Calculated properties

## Si0.5Ge0.5(100)-(2×1), with one H on each dimer atom, F atom (in C2H2F3O2; bonded to C; one of 3 alike) of reacted CF3COOH (turned into C2H2F3O2 (with H from the slab, on Si)), coverage 0.82 per nm²
r2SCAN+rVV10 results
remark: one random arrangement of the alloy; other products may be lower
fluorine–carbon bond length: 1.34 Å
height above the topmost non-hydrogen atom of the adsorbate-free surface: 3.8 Å

## clean Si(100)-p(2×2) surface with asymmetric dimers, F atom (bonded to C; one of 6 alike) of intact adsorbed hexafluoroacetylacetone (enol), areal coverage of 0.85 per square nanometer
r2SCAN+rVV10 results
fluorine–carbon bond length: 1.34 Å
height above the topmost non-hydrogen atom of the adsorbate-free surface: 4.0 Å

## structurally distorted (100)-oriented cubic TaN with a bare surface, F atom (in C4F6; bonded to C, and to Ta of the surface; one of 2 alike) of reacted octafluorocyclobutane (split into C4F6 (on Ta) and 2 × F (on Ta)), areal coverage of 0.65 per square nanometer
r2SCAN+rVV10 results
remark: the thin slab distorts; the surface is metastable, as it has a lower form; other products may be lower
fluorine–carbon bond length: 1.39 Å
d(F–Ta_surf): 2.43 Å
height above the topmost non-hydrogen atom of the adsorbate-free surface: 1.7 Å

## α-cristobalite SiO₂(101) surface with 2.4 OSi(CH3)3 and 2.4 OH groups per nm², F atom (bonded to C of the surface; accepting an H bond from O) of reacted F2 (split into F (on Si) and CH3F (with CH3 from the slab, with no bond to the surface)), areal coverage of 0.61 per square nanometer
r2SCAN+rVV10 results
remark: one of several forms of this termination; other products may be lower
d(F–C_surf): 1.41 Å
d(H···A) of the H-bond accepted from O: 1.81 Å
height above the topmost non-hydrogen atom of the adsorbate-free surface: -1.9 Å

## clean amorphous InGaZnO₄, F atom (in CF; bonded to C) of reacted CF2 (split into CF (on Ga and O) and F (on Ga and Zn)), areal coverage of 0.86 per square nanometer
r2SCAN+rVV10 results
remark: one small patch, and a learned potential made the glass; other products may be lower
fluorine–carbon bond length: 1.32 Å
height above the topmost non-hydrogen atom of the adsorbate-free surface: 1.1 Å

## F/a-Al₂O₃ at 7.2 F atoms nm⁻², F atom (bonded to C, and to Al of the surface) of intact adsorbed CHF3, areal coverage of 0.90 per square nanometer
r2SCAN+rVV10 results
remark: one small patch, and a learned potential made the glass; the surface is metastable, as it has a lower form
fluorine–carbon bond length: 1.45 Å
d(F–Al_surf): 2.02 Å
height above the topmost non-hydrogen atom of the adsorbate-free surface: 0.1 Å

## (2×2)-O/Ru(0001) (0.25 ML, hcp hollow), F atom (bonded to C; one of 6 alike) of intact adsorbed hexafluorobutadiene, areal coverage of 0.99 per square nanometer
r2SCAN+rVV10 results
remark: at best metastable, as a reacted form is lower; a bond of the surface opens
fluorine–carbon bond length: 1.38 Å
height above the topmost non-hydrogen atom of the adsorbate-free surface: 1.4 Å

## bare C54-phase TiSi₂(001), F atom (bonded to C; one of 3 alike) of intact adsorbed CF3COOH, areal coverage of 0.64 per square nanometer
r2SCAN+rVV10 results
remark: the thin slab distorts; the surface is metastable, as it has a lower form
fluorine–carbon bond length: 1.34 Å
height above the topmost non-hydrogen atom of the adsorbate-free surface: 3.2 Å

## (111) facet of MgO, hydroxylated to 13.1 bridging OH per nm², F atom (in C2F3O2; bonded to C; accepting an H bond from O; one of 3 alike) of the adsorbed product of the step OH* + CF3COOH → O2CCF3* + H2O, areal coverage of 1.09 per square nanometer
r2SCAN+rVV10 results
remark: the product may have lower forms
fluorine–carbon bond length: 1.36 Å
d(H···A) of the H-bond accepted from O: 2.18 Å
height above the topmost non-hydrogen atom of the adsorbate-free surface: 2.5 Å

## β-Si₃N₄(0001) (6.0 NH₂/nm², 6.0 NH/nm²), F atom (in C2F3O2, which has no bond to the surface; bonded to C; one of 3 alike) of reacted CF3COOH (split into C2F3O2 (with no bond to the surface) and H (on N)), areal coverage of 0.67 per square nanometer
r2SCAN+rVV10 results
remark: other products may be lower
fluorine–carbon bond length: 1.34 Å
height above the topmost non-hydrogen atom of the adsorbate-free surface: 3.0 Å

## bare Rh(111) slab, F atom (bonded to C) of intact adsorbed CF, areal coverage of 1.01 per square nanometer
r2SCAN+rVV10 results
fluorine–carbon bond length: 1.32 Å
height above the topmost non-hydrogen atom of the adsorbate-free surface: 2.6 Å

## 4H-SiC, B_Si–Fᵢ complex, 4H host, defect with charge 0 and Cs point-group symmetry
RPBE at r2SCAN's lattice results
remark: the structure may be metastable in r2SCAN
F–C bond length at the defect: 1.495 Å
B–F bond length at the defect: 1.540 Å

## bare RuAl (110) substrate, F atom (bonded to C; one of 6 alike) of intact adsorbed hexafluorobutadiene, areal coverage of 1.00 per square nanometer
r2SCAN+rVV10 results
remark: at best metastable, as a reacted form is lower
fluorine–carbon bond length: 1.36 Å
height above the topmost non-hydrogen atom of the adsorbate-free surface: 2.8 Å

## clean monoclinic HfO₂(-111) surface, F atom (bonded to C, and to Hf of the surface) of intact adsorbed CF4, areal coverage of 0.76 per square nanometer
r2SCAN+rVV10 results
fluorine–carbon bond length: 1.35 Å
d(F–Hf_surf): 2.62 Å
height above the topmost non-hydrogen atom of the adsorbate-free surface: 1.4 Å

## bare W(110) slab, F atom (bonded to C, and to W of the surface) of intact adsorbed hexafluoroacetylacetone (enol), areal coverage of 0.88 per square nanometer
r2SCAN+rVV10 results
fluorine–carbon bond length: 1.39 Å
d(F–W_surf): 2.52 Å
height above the topmost non-hydrogen atom of the adsorbate-free surface: 2.5 Å

## gaseous trifluoroacetic acid (CF3COOH), F atom (bonded to C; one of 3 alike), isolated, in vacuum
r2SCAN+rVV10 results
fluorine–carbon bond length: 1.34 Å

## bare Mo(110) slab, F atom (in C4F4; bonded to C; one of 2 alike) of reacted hexafluorobutadiene (split into C4F4 (on Mo) and 2 × F (on Mo)), areal coverage of 0.89 per square nanometer
r2SCAN+rVV10 results
remark: other products may be lower
fluorine–carbon bond length: 1.34 Å
height above the topmost non-hydrogen atom of the adsorbate-free surface: 3.2 Å

## bare Ir(111) slab, F atom (bonded to C; one of 3 alike) of intact adsorbed CF3COOH, areal coverage of 0.98 per square nanometer
r2SCAN+rVV10 results
fluorine–carbon bond length: 1.34 Å
height above the topmost non-hydrogen atom of the adsorbate-free surface: 3.2 Å

## amorphous Si2N2O with 1.7 NH2, 3.4 OH and 3.4 NH per nm², F atom (in C5HF6O2, which has no bond to the surface; bonded to C; one of 6 alike) of reacted hexafluoroacetylacetone (enol) (split into C5HF6O2 (with no bond to the surface) and H (on N)), areal coverage of 0.85 per square nanometer
r2SCAN+rVV10 results
remark: one small patch, and a learned potential made the glass; the surface is metastable, as it has a lower form; other products may be lower
fluorine–carbon bond length: 1.34 Å
height above the topmost non-hydrogen atom of the adsorbate-free surface: 3.2 Å